Formula	Space group	System	Functional	Mean atomic volume [Å³/atom]
BaPbZr2O6	Pmm2	-	LDA	14
Y2ScInN4	Cccm	-	PET-OMat-S+D3(BJ) (machine-learned potential)	13
Sc3InN4	C2/m	C2/m ordering, 42% unlike pairs	PBEsol	12
MnFeNi6	P4/mmm	+0.8% isotropic strain within the (001) plane	MACE-MPA-0 (machine-learned potential)	11